Calculated properties

Crystal & Symmetry & Case & Functional & Remark & Result \\
\hline
Fe$_3$NiB$_2$ & Fmm2 & ε$_{biax}$ = -2% in the (001) plane & DFT (LDA) & - & volume 8.2 Å³/atom \\
Mn$_3$B & Cmcm & - & DFT-PBEsol & doubtful & density of states within about 0.2 eV of the Fermi level 1.122 states/eV per atom \\
V3Pt & Pm-3n & - & DFT-PBE & - & density of states within about 0.2 eV of the Fermi level 1.407 states/eV per atom \\
AgBiO2 & R-3m & +0.5% biaxial strain in the (0001) plane & DFT-PBE & doubtful & hole mass (harmonic mean over directions) 1.554 m_e \\